Computed values

1. gaseous GaMe2(OPh), name: dimethyl(phenoxo)gallium: binary-encounter-Bethe (BEB) theory on G0W0 levels//ωB97X-D3(BJ) (remark: not checked against measurements) 10 eV total electron ionisation (EI) cross-section 0.535 Å², 12 eV total electron ionisation (EI) cross-section 1.60 Å², 15 eV total electron ionisation (EI) cross-section 4.15 Å², 20 eV total electron ionisation (EI) cross-section 9.65 Å², 30 eV total electron ionisation (EI) cross-section 17.5 Å², 50 eV total electron ionisation (EI) cross-section 24.0 Å²
2. gaseous Mg(OH)(dmap), name: (1-dimethylamino-2-propoxo)(hydroxo)magnesium: binary-encounter-Bethe (BEB) theory on G0W0 levels//ωB97X-D3(BJ) (remark: not checked against measurements) 10 eV total electron ionisation (EI) cross-section 0.168 Å², 12 eV total electron ionisation (EI) cross-section 1.04 Å², 15 eV total electron ionisation (EI) cross-section 3.13 Å², 20 eV total electron ionisation (EI) cross-section 7.99 Å², 30 eV total electron ionisation (EI) cross-section 15.2 Å², 50 eV total electron ionisation (EI) cross-section 21.5 Å²
3. gaseous FeH2(CO)2, name: dicarbonyldihydridoiron: binary-encounter-Bethe (BEB) theory on Hartree-Fock orbitals with an ωB97M-V threshold (remark: not checked against measurements) 10 eV total electron ionisation (EI) cross-section 0.0256 Å², 12 eV total electron ionisation (EI) cross-section 0.378 Å²
4. gaseous GaH(NH2)2, name: diamidohydridogallium: binary-encounter-Bethe (BEB) theory on G0W0 levels//ωB97X-D3(BJ) (remark: not checked against measurements) 10 eV total electron ionisation (EI) cross-section 0.0913 Å², 12 eV total electron ionisation (EI) cross-section 0.589 Å², 15 eV total electron ionisation (EI) cross-section 1.65 Å², 20 eV total electron ionisation (EI) cross-section 3.55 Å², 30 eV total electron ionisation (EI) cross-section 6.22 Å², 50 eV total electron ionisation (EI) cross-section 8.52 Å²
5. gaseous CHClBr, name: bromochloromethyl radical: binary-encounter-Bethe (BEB) theory on G0W0 levels//ωB97X-D3(BJ) (remark: not checked against measurements) 10 eV total electron ionisation (EI) cross-section 0.127 Å², 12 eV total electron ionisation (EI) cross-section 0.449 Å², 15 eV total electron ionisation (EI) cross-section 1.77 Å², 20 eV total electron ionisation (EI) cross-section 4.16 Å², 30 eV total electron ionisation (EI) cross-section 7.31 Å², 50 eV total electron ionisation (EI) cross-section 9.68 Å²
6. gaseous Si(SiH3)F, name: fluoro(silyl)silicon: binary-encounter-Bethe (BEB) theory on G0W0 levels//ωB97X-D3(BJ) (remark: not checked against measurements) 10 eV total electron ionisation (EI) cross-section 0.312 Å², 12 eV total electron ionisation (EI) cross-section 0.798 Å², 15 eV total electron ionisation (EI) cross-section 2.00 Å², 20 eV total electron ionisation (EI) cross-section 4.19 Å², 30 eV total electron ionisation (EI) cross-section 7.09 Å², 50 eV total electron ionisation (EI) cross-section 8.99 Å²
7. gaseous pyridazine: binary-encounter-Bethe (BEB) theory on G0W0 levels//ωB97X-D3(BJ) (remark: not checked against measurements) 10 eV total electron ionisation (EI) cross-section 0.0580 Å², 12 eV total electron ionisation (EI) cross-section 0.522 Å², 15 eV total electron ionisation (EI) cross-section 1.69 Å², 20 eV total electron ionisation (EI) cross-section 4.16 Å², 30 eV total electron ionisation (EI) cross-section 8.04 Å², 50 eV total electron ionisation (EI) cross-section 11.5 Å²
8. gaseous Mo(tBu)Cl5, name: (tert-butyl)pentachloromolybdenum: binary-encounter-Bethe (BEB) theory on G0W0 levels//ωB97X-D3(BJ) (remark: not checked against measurements) 10 eV total electron ionisation (EI) cross-section 0.0736 Å², 12 eV total electron ionisation (EI) cross-section 1.30 Å², 15 eV total electron ionisation (EI) cross-section 5.59 Å², 20 eV total electron ionisation (EI) cross-section 14.0 Å², 30 eV total electron ionisation (EI) cross-section 25.1 Å², 50 eV total electron ionisation (EI) cross-section 33.6 Å²
9. gaseous RuCl, name: ruthenium monochloride: binary-encounter-Bethe (BEB) theory on G0W0 levels//ωB97X-D3(BJ) (remark: not checked against measurements) 10 eV total electron ionisation (EI) cross-section 0.421 Å², 12 eV total electron ionisation (EI) cross-section 1.46 Å², 15 eV total electron ionisation (EI) cross-section 3.41 Å², 20 eV total electron ionisation (EI) cross-section 5.91 Å², 30 eV total electron ionisation (EI) cross-section 8.81 Å², 50 eV total electron ionisation (EI) cross-section 10.8 Å²
10. gaseous VO(OiPr), name: isopropoxooxovanadium: binary-encounter-Bethe (BEB) theory on Hartree-Fock orbitals with an ωB97M-V threshold (remark: not checked against measurements; its ionization threshold is unsure) 10 eV total electron ionisation (EI) cross-section 0.123 Å², 12 eV total electron ionisation (EI) cross-section 0.383 Å²
11. gaseous AlCl(SMe), name: chloro(methanethiolato)aluminium: binary-encounter-Bethe (BEB) theory on G0W0 levels//ωB97X-D3(BJ) (remark: not checked against measurements) 10 eV total electron ionisation (EI) cross-section 0.297 Å², 12 eV total electron ionisation (EI) cross-section 1.11 Å², 15 eV total electron ionisation (EI) cross-section 3.14 Å², 20 eV total electron ionisation (EI) cross-section 6.62 Å², 30 eV total electron ionisation (EI) cross-section 10.9 Å², 50 eV total electron ionisation (EI) cross-section 13.7 Å²
12. gaseous tBuCHO, name: 2,2-dimethylpropanal: binary-encounter-Bethe (BEB) theory on G0W0 levels//ωB97X-D3(BJ) (remark: not checked against measurements) 10 eV total electron ionisation (EI) cross-section 0.00257 Å², 12 eV total electron ionisation (EI) cross-section 0.189 Å², 15 eV total electron ionisation (EI) cross-section 1.25 Å², 20 eV total electron ionisation (EI) cross-section 4.43 Å², 30 eV total electron ionisation (EI) cross-section 9.44 Å², 50 eV total electron ionisation (EI) cross-section 13.8 Å²
13. gaseous RuBr2(CO)4, name: dibromotetracarbonylruthenium: binary-encounter-Bethe (BEB) theory on G0W0 levels//ωB97X-D3(BJ) (remark: not checked against measurements) 10 eV total electron ionisation (EI) cross-section 0.386 Å², 12 eV total electron ionisation (EI) cross-section 2.09 Å², 15 eV total electron ionisation (EI) cross-section 5.25 Å², 20 eV total electron ionisation (EI) cross-section 10.1 Å², 30 eV total electron ionisation (EI) cross-section 17.9 Å², 50 eV total electron ionisation (EI) cross-section 24.2 Å²
14. gaseous Y(OEt)3, name: triethoxoyttrium: binary-encounter-Bethe (BEB) theory on G0W0 levels//ωB97X-D3(BJ) (remark: not checked against measurements) 10 eV total electron ionisation (EI) cross-section 0.115 Å², 12 eV total electron ionisation (EI) cross-section 1.34 Å², 15 eV total electron ionisation (EI) cross-section 4.09 Å², 20 eV total electron ionisation (EI) cross-section 10.2 Å², 30 eV total electron ionisation (EI) cross-section 19.0 Å², 50 eV total electron ionisation (EI) cross-section 26.6 Å²
15. gaseous Zr(vinyl)4, name: tetravinylzirconium: binary-encounter-Bethe (BEB) theory on G0W0 levels//ωB97X-D3(BJ) (remark: not checked against measurements) 10 eV total electron ionisation (EI) cross-section 0.298 Å², 12 eV total electron ionisation (EI) cross-section 2.44 Å², 15 eV total electron ionisation (EI) cross-section 5.91 Å², 20 eV total electron ionisation (EI) cross-section 12.0 Å², 30 eV total electron ionisation (EI) cross-section 20.2 Å², 50 eV total electron ionisation (EI) cross-section 26.3 Å²
16. gaseous MoCl5(hmds), name: (bis(trimethylsilyl)amido)pentachloromolybdenum: binary-encounter-Bethe (BEB) theory on Hartree-Fock orbitals with an ωB97M-V threshold (remark: not checked against measurements) 10 eV total electron ionisation (EI) cross-section 0.101 Å², 12 eV total electron ionisation (EI) cross-section 0.866 Å², 15 eV total electron ionisation (EI) cross-section 4.63 Å², 20 eV total electron ionisation (EI) cross-section 14.8 Å², 30 eV total electron ionisation (EI) cross-section 29.2 Å², 50 eV total electron ionisation (EI) cross-section 41.1 Å²
17. gaseous OsF, name: osmium monofluoride: binary-encounter-Bethe (BEB) theory on G0W0 levels//ωB97X-D3(BJ) (remark: not checked against measurements) 10 eV total electron ionisation (EI) cross-section 0.413 Å², 12 eV total electron ionisation (EI) cross-section 1.22 Å², 15 eV total electron ionisation (EI) cross-section 2.38 Å², 20 eV total electron ionisation (EI) cross-section 4.13 Å², 30 eV total electron ionisation (EI) cross-section 6.25 Å², 50 eV total electron ionisation (EI) cross-section 7.78 Å²
18. gaseous IrHF, name: fluorohydridoiridium: binary-encounter-Bethe (BEB) theory on G0W0 levels//ωB97X-D3(BJ) (remark: not checked against measurements; a ground state's spin is unsure) 10 eV total electron ionisation (EI) cross-section 0.0842 Å², 12 eV total electron ionisation (EI) cross-section 0.685 Å², 15 eV total electron ionisation (EI) cross-section 1.74 Å², 20 eV total electron ionisation (EI) cross-section 3.68 Å², 30 eV total electron ionisation (EI) cross-section 6.12 Å², 50 eV total electron ionisation (EI) cross-section 8.05 Å²
19. gaseous YHEt2, name: diethylhydridoyttrium: binary-encounter-Bethe (BEB) theory on Hartree-Fock orbitals with an ωB97M-V threshold (remark: not checked against measurements) 10 eV total electron ionisation (EI) cross-section 0.635 Å², 12 eV total electron ionisation (EI) cross-section 1.84 Å²
20. gaseous GeCl2(NMe3), name: dichloro(trimethylamine)germanium: binary-encounter-Bethe (BEB) theory on G0W0 levels//ωB97X-D3(BJ) (remark: not checked against measurements) 10 eV total electron ionisation (EI) cross-section 0.226 Å², 12 eV total electron ionisation (EI) cross-section 1.21 Å², 15 eV total electron ionisation (EI) cross-section 3.90 Å², 20 eV total electron ionisation (EI) cross-section 9.00 Å², 30 eV total electron ionisation (EI) cross-section 16.1 Å², 50 eV total electron ionisation (EI) cross-section 21.5 Å²
21. gaseous Ru(OAc)2, name: bis(acetato)ruthenium: binary-encounter-Bethe (BEB) theory on G0W0 levels//ωB97X-D3(BJ) (remark: not checked against measurements) 10 eV total electron ionisation (EI) cross-section 0.291 Å², 12 eV total electron ionisation (EI) cross-section 1.05 Å², 15 eV total electron ionisation (EI) cross-section 3.02 Å², 20 eV total electron ionisation (EI) cross-section 7.38 Å², 30 eV total electron ionisation (EI) cross-section 14.0 Å², 50 eV total electron ionisation (EI) cross-section 20.0 Å²
22. gaseous Ru(C2H4)(CO)2, name: dicarbonyl(ethylene)ruthenium: binary-encounter-Bethe (BEB) theory on Hartree-Fock orbitals with an ωB97M-V threshold (remark: not checked against measurements) 10 eV total electron ionisation (EI) cross-section 0.464 Å²
23. gaseous B(OH)2, name: dihydroxoboron: binary-encounter-Bethe (BEB) theory on G0W0 levels//ωB97X-D3(BJ) (remark: not checked against measurements) 10 eV total electron ionisation (EI) cross-section 0.125 Å², 12 eV total electron ionisation (EI) cross-section 0.302 Å², 15 eV total electron ionisation (EI) cross-section 0.657 Å², 20 eV total electron ionisation (EI) cross-section 1.72 Å², 30 eV total electron ionisation (EI) cross-section 3.47 Å², 50 eV total electron ionisation (EI) cross-section 5.13 Å²
24. gaseous SiH(NEt2), name: (diethylamido)hydridosilicon: binary-encounter-Bethe (BEB) theory on G0W0 levels//ωB97X-D3(BJ) (remark: not checked against measurements) 10 eV total electron ionisation (EI) cross-section 0.507 Å², 12 eV total electron ionisation (EI) cross-section 1.35 Å², 15 eV total electron ionisation (EI) cross-section 3.27 Å², 20 eV total electron ionisation (EI) cross-section 7.43 Å², 30 eV total electron ionisation (EI) cross-section 13.2 Å², 50 eV total electron ionisation (EI) cross-section 17.6 Å²
25. gaseous Hf(OMe)4(OMe2), name: (dimethyl ether)tetramethoxohafnium: binary-encounter-Bethe (BEB) theory on G0W0 levels//ωB97X-D3(BJ) (remark: not checked against measurements) 10 eV total electron ionisation (EI) cross-section 0.119 Å², 12 eV total electron ionisation (EI) cross-section 1.50 Å², 15 eV total electron ionisation (EI) cross-section 4.20 Å², 20 eV total electron ionisation (EI) cross-section 11.1 Å², 30 eV total electron ionisation (EI) cross-section 21.4 Å², 50 eV total electron ionisation (EI) cross-section 30.3 Å²
26. gaseous PH2(SH), name: (sulfanyl)phosphine: binary-encounter-Bethe (BEB) theory on Hartree-Fock orbitals with an ωB97M-V threshold (remark: not checked against measurements) 10 eV total electron ionisation (EI) cross-section 0.0208 Å², 12 eV total electron ionisation (EI) cross-section 0.710 Å²
27. gaseous SeH(OiPr), name: hydrido(isopropoxo)selenium: binary-encounter-Bethe (BEB) theory on G0W0 levels//ωB97X-D3(BJ) (remark: not checked against measurements) 10 eV total electron ionisation (EI) cross-section 0.194 Å², 12 eV total electron ionisation (EI) cross-section 0.767 Å², 15 eV total electron ionisation (EI) cross-section 2.28 Å², 20 eV total electron ionisation (EI) cross-section 5.63 Å², 30 eV total electron ionisation (EI) cross-section 10.4 Å², 50 eV total electron ionisation (EI) cross-section 14.3 Å²
28. gaseous PdF(acac), name: (acetylacetonato)fluoropalladium: binary-encounter-Bethe (BEB) theory on G0W0 levels//ωB97X-D3(BJ) (remark: not checked against measurements) 10 eV total electron ionisation (EI) cross-section 0.104 Å², 12 eV total electron ionisation (EI) cross-section 0.835 Å², 15 eV total electron ionisation (EI) cross-section 2.71 Å², 20 eV total electron ionisation (EI) cross-section 7.22 Å², 30 eV total electron ionisation (EI) cross-section 14.1 Å², 50 eV total electron ionisation (EI) cross-section 20.4 Å²
29. gaseous Ni(PF3)3, name: tris(trifluorophosphine)nickel: binary-encounter-Bethe (BEB) theory on Hartree-Fock orbitals with an ωB97M-V threshold (remark: not checked against measurements; its ionization threshold is unsure) 10 eV total electron ionisation (EI) cross-section 0.0597 Å², 12 eV total electron ionisation (EI) cross-section 0.287 Å², 15 eV total electron ionisation (EI) cross-section 0.785 Å²
30. gaseous VI4, name: vanadium tetraiodide: binary-encounter-Bethe (BEB) theory on G0W0 levels//ωB97X-D3(BJ) (remark: not checked against measurements) 10 eV total electron ionisation (EI) cross-section 0.436 Å², 12 eV total electron ionisation (EI) cross-section 2.98 Å², 15 eV total electron ionisation (EI) cross-section 8.13 Å², 20 eV total electron ionisation (EI) cross-section 14.4 Å², 30 eV total electron ionisation (EI) cross-section 21.6 Å², 50 eV total electron ionisation (EI) cross-section 25.4 Å²
31. gaseous MgH(tBu), name: (tert-butyl)hydridomagnesium: binary-encounter-Bethe (BEB) theory on G0W0 levels//ωB97X-D3(BJ) (remark: not checked against measurements) 10 eV total electron ionisation (EI) cross-section 0.450 Å², 12 eV total electron ionisation (EI) cross-section 1.28 Å², 15 eV total electron ionisation (EI) cross-section 3.32 Å², 20 eV total electron ionisation (EI) cross-section 7.22 Å², 30 eV total electron ionisation (EI) cross-section 12.2 Å², 50 eV total electron ionisation (EI) cross-section 15.7 Å²
32. gaseous Mn(NH2)(CO)3, name: amidotricarbonylmanganese: binary-encounter-Bethe (BEB) theory on Hartree-Fock orbitals with an ωB97M-V threshold (remark: not checked against measurements) 10 eV total electron ionisation (EI) cross-section 0.166 Å², 12 eV total electron ionisation (EI) cross-section 0.576 Å², 15 eV total electron ionisation (EI) cross-section 1.35 Å², 20 eV total electron ionisation (EI) cross-section 3.19 Å², 30 eV total electron ionisation (EI) cross-section 7.23 Å², 50 eV total electron ionisation (EI) cross-section 11.3 Å²